At the r2SCAN meta-GGA level, Y2Pd5Au (Pbam) shows a Bader volume averaged over Y sites of 13.2 Å³, a Bader volume averaged over Pd sites of 18.5 Å³ and a Bader volume averaged over Au sites of 20.6 Å³.

According to r2SCAN meta-GGA, YMn3B2 (P6/mmm) has an optical dielectric constant (real part, 633 nm) of 2.2 and an imaginary part of the relative permittivity at 633 nm of 19.